Hf2Nb2Zn (I4/mmm)
functional: r2SCAN
resistivity times mean free path, ρλ (along c): 21.03 10⁻¹⁶ Ω m²

Ru2CaSiGe (I4mm)
functional: r2SCAN
resistivity times mean free path, ρλ (along c): 42.60 10⁻¹⁶ Ω m²

PtRh2Ru3 (P3m1)
functional: r2SCAN
resistivity times mean free path, ρλ (along c): 9.296 10⁻¹⁶ Ω m²

TaTiGe (I4/mmm)
functional: r2SCAN
resistivity times mean free path, ρλ (along c): 15.26 10⁻¹⁶ Ω m²

Cu2BaAs2 (P4/mmm), on the lattice of BaPd2As2
functional: r2SCAN
resistivity times mean free path, ρλ (along c): 13.50 10⁻¹⁶ Ω m²

In2Au2Lu (I4/mmm), on the lattice of LaAu2In2
functional: PBEsol
resistivity times mean free path, ρλ (along c): 13.43 10⁻¹⁶ Ω m²

Ta2SiP3 (P-4m2), on the lattice of Hf2SiP3
functional: PBEsol
resistivity times mean free path, ρλ (along c): 49.99 10⁻¹⁶ Ω m²

ordered W0.5Mo0.5Si2 (P4/mmm)
functional: r2SCAN
resistivity times mean free path, ρλ (along c): 48.40 10⁻¹⁶ Ω m²

Ir3Si2 (P-3m1)
functional: r2SCAN
resistivity times mean free path, ρλ (along c): 15.26 10⁻¹⁶ Ω m²

Rh2Sc3 (P-3m1)
functional: r2SCAN
resistivity times mean free path, ρλ (along c): 9.998 10⁻¹⁶ Ω m²

ordered Pd2Ge0.5Si0.5 (P4mm), on the lattice of Ni4GeSi
functional: PBEsol
resistivity times mean free path, ρλ (along c): 36.49 10⁻¹⁶ Ω m²

BaRhSi3 (I4mm)
functional: r2SCAN
resistivity times mean free path, ρλ (along c): 19.00 10⁻¹⁶ Ω m²

Mo2HfCN2 (I4mm)
functional: PBEsol
resistivity times mean free path, ρλ (along c): 100.4 10⁻¹⁶ Ω m²

Ta2WV2 (R-3m)
functional: r2SCAN
resistivity times mean free path, ρλ (along c): 5.593 10⁻¹⁶ Ω m²

Mo3TaNb2 (P4mm)
functional: r2SCAN
resistivity times mean free path, ρλ (along c): 10.95 10⁻¹⁶ Ω m²

cubic Laves phase Co2Zr, +0.8% uniaxial strain along [001]
functional: r2SCAN
resistivity times mean free path, ρλ (along c): 8.214 10⁻¹⁶ Ω m²
energy relative to the unstrained cell: 0.584 meV/atom
uniaxial stress, positive in tension: 1.695 GPa